When gaseous ZrCp(NMe2) (name: (cyclopentadienyl)(dimethylamido)zirconium) is calculated with ωB97M-V//ωB97X-D3(BJ) (remark: the singlet is spin-contaminated, so the true gap is probably about twice this), the electronic energy difference (singlet minus triplet) is 0.09 eV.
We ran r²SCAN-D4//ωB97X-D3(BJ) on gaseous ZrCl2 (name: zirconium dichloride) (remark: the singlet is spin-contaminated, so the true gap is probably about twice this) and found that its electronic energy difference (singlet minus triplet) is 0.17 eV.
We ran PBE0-D3(BJ)//ωB97X-D3(BJ) on gaseous WOBr2 (name: dibromooxotungsten) (remark: the singlet is spin-contaminated, so the true gap may differ much; a ground state's spin is unsure) and found that its electronic energy difference (singlet minus triplet) is 0.17 eV.
We ran ωB97M-V//ωB97X-D3(BJ) on gaseous Cu(OH)(dmap)⁺ (triplet, cation of: (1-dimethylamino-2-propoxo)(hydroxo)copper) (remark: the singlet is spin-contaminated, so the true gap is probably about twice this; a ground state's spin is unsure; the ion is at best metastable) and found that its electronic energy difference (singlet minus triplet) is 0.05 eV.
We ran r²SCAN-D4//ωB97X-D3(BJ) on gaseous Ru(OMe)3⁻ (triplet, anion of: trimethoxoruthenium) (remark: a ground state's spin is unsure) and found that its electronic energy difference (singlet minus triplet) is 0.13 eV and its ΔE_elec (quintet − triplet) is 0.26 eV.
We ran r²SCAN-D4//ωB97X-D3(BJ) on gaseous Mo(O)H⁺ (triplet, cation of: hydridooxomolybdenum) (remark: the singlet is spin-contaminated, so the true gap may differ much) and found that its electronic energy difference (singlet minus triplet) is 0.16 eV.
When gaseous Ru(EtCp)(CO)⁻ (triplet, anion of: carbonyl(ethylcyclopentadienyl)ruthenium) is calculated with ωB97M-V//ωB97X-D3(BJ) (remark: the singlet is spin-contaminated, so the true gap is probably about twice this), the electronic energy difference (singlet minus triplet) is 0.17 eV.
We ran ωB97M-V//ωB97X-D3(BJ) on gaseous MoO(OMe)⁻ (triplet, anion of: methoxooxomolybdenum) (remark: the singlet is spin-contaminated, so the true gap is probably about twice this) and found that its electronic energy difference (singlet minus triplet) is 0.39 eV.
We ran PBE0-D3(BJ)//ωB97X-D3(BJ) on gaseous IrHF⁺ (triplet, cation of: fluorohydridoiridium) (remark: the singlet is spin-contaminated, so the true gap is probably about twice this) and found that its electronic energy difference (singlet minus triplet) is 0.32 eV.
When gaseous Ti(OH)⁺ (triplet, cation of: hydroxotitanium) is calculated with PBE0-D3(BJ)//ωB97X-D3(BJ) (remark: the singlet is spin-contaminated, so the true gap is probably about twice this; an electronic state is unsure), the electronic energy difference (singlet minus triplet) is 0.38 eV.
We ran r²SCAN-D4//ωB97X-D3(BJ) on gaseous MoOCl(OtBu) (name: (tert-butoxo)chlorooxomolybdenum) (remark: the singlet is spin-contaminated, so the true gap may differ much) and found that its electronic energy difference (singlet minus triplet) is 0.14 eV.
We ran r²SCAN-D4//ωB97X-D3(BJ) on gaseous NbOBr2⁻ (triplet, anion of: dibromooxoniobium) (remark: the singlet is spin-contaminated, so the true gap may differ much) and found that its electronic energy difference (singlet minus triplet) is 0.12 eV.
We ran B2GP-PLYP-D3(BJ)//ωB97X-D3(BJ) on gaseous Mo(MeCp)(NO) (name: (methylcyclopentadienyl)(nitrosyl)molybdenum) (remark: a ground state's spin is unsure; spin-contaminated) and found that its electronic energy difference (singlet minus triplet) is -0.90 eV and its ΔE_elec (quintet − triplet) is 0.25 eV.
When gaseous RuH(PF3)⁺ (triplet, cation of: hydrido(trifluorophosphine)ruthenium) is calculated with B2GP-PLYP-D3(BJ)//ωB97X-D3(BJ) (remark: the singlet is spin-contaminated, so the true gap is probably about twice this), the electronic energy difference (singlet minus triplet) is 0.32 eV.
When gaseous MoO2 (name: molybdenum dioxide) is calculated with r²SCAN-D4//ωB97X-D3(BJ) (remark: the singlet is spin-contaminated, so the true gap is probably about twice this), the electronic energy difference (singlet minus triplet) is 0.20 eV.
When gaseous Si(NCO)⁻ (triplet, anion of: (isocyanato)silicon) is calculated with r²SCAN-D4//ωB97X-D3(BJ) (remark: the singlet is spin-contaminated, so the true gap is probably about twice this), the electronic energy difference (singlet minus triplet) is 0.18 eV.
We ran r²SCAN-D4//ωB97X-D3(BJ) on gaseous Te(tBu)⁺ (triplet, cation of: (tert-butyl)tellurium) (remark: the singlet is spin-contaminated, so the true gap is probably about twice this) and found that its electronic energy difference (singlet minus triplet) is 0.34 eV.
We ran r²SCAN-D4//ωB97X-D3(BJ) on gaseous Ni(OMe)⁻ (triplet, anion of: methoxonickel) (remark: the singlet is spin-contaminated, so the true gap is probably about twice this; a ground state's spin is unsure) and found that its electronic energy difference (singlet minus triplet) is 0.26 eV.
We ran r²SCAN-D4//ωB97X-D3(BJ) on gaseous IrMe2⁺ (triplet, cation of: dimethyliridium) (remark: the singlet is spin-contaminated, so the true gap is probably about twice this) and found that its electronic energy difference (singlet minus triplet) is 0.24 eV.
We ran ωB97M-V//ωB97X-D3(BJ) on gaseous MoHCl2⁺ (triplet, cation of: dichlorohydridomolybdenum) (remark: the singlet is spin-contaminated, so the true gap is probably about twice this) and found that its electronic energy difference (singlet minus triplet) is 0.29 eV.
When gaseous Zr(OH)⁺ (triplet, cation of: hydroxozirconium) is calculated with B2GP-PLYP-D3(BJ)//ωB97X-D3(BJ) (remark: the singlet is spin-contaminated, so the true gap is probably about twice this), the electronic energy difference (singlet minus triplet) is 0.23 eV.
We ran PBE0-D3(BJ)//ωB97X-D3(BJ) on gaseous NiCp⁺ (triplet, cation of: (cyclopentadienyl)nickel) (remark: the singlet is spin-contaminated, so the true gap is probably about twice this) and found that its electronic energy difference (singlet minus triplet) is 0.36 eV.
When gaseous FeCpMe(CO) (name: carbonyl(cyclopentadienyl)(methyl)iron) is calculated with ωB97M-V//ωB97X-D3(BJ) (remark: the singlet is spin-contaminated, so the true gap is probably about twice this), the electronic energy difference (singlet minus triplet) is 0.42 eV.
We ran ωB97M-V//ωB97X-D3(BJ) on gaseous MoCl3(PMe3)2⁻ (triplet, anion of: trichlorobis(trimethylphosphine)molybdenum) (remark: the singlet is spin-contaminated, so the true gap is probably about twice this) and found that its electronic energy difference (singlet minus triplet) is 0.31 eV.